- trigonal Zr<sub>3</sub>S<sub>4</sub>Te<sub>2</sub> [P3m1], neutral vacancy on the zirconium sublattice (V<sub>Zr</sub>) (site 3 of 3), supercell size: 36 atoms: HSE06+D3(BJ) (remark: doubtful: the cell, or its vacuum, may be too small for this result) density of states within about 0.4 eV of the Fermi level 0.149 states/eV per atom
- La6InPbGe [P-6]: r2SCAN density of states within about 0.4 eV of the Fermi level 1.145 states/eV per atom, energy of mixing from La6InGe2 and La6InPb2 in the P-62m structure 1.332 meV/atom